Task: estimate the WC result for a 2D sheet of ordered NbSe0.5Te1.5.
Answer: density of states within about 0.2 eV of the Fermi level 0.906 states/eV per atom

Q: What does HSE06@PBE give for rhombohedral Cs1 H6 K1 O6 Sn1 (R3, No. 146) (+1% (0001) biaxial strain)?
A: The calculated smallest direct gap is 5.504 eV.